| crystal | space group | case | theory | lowest zone-center optical phonon frequency (negative if imaginary) [cm-1] |
|---|---|---|---|---|
| F1 Na3 Te1 | Pm$\bar{3}$m, no. 221 | -0.8% isotropic strain within the (001) plane | DFT-PBEsol | 109.2 |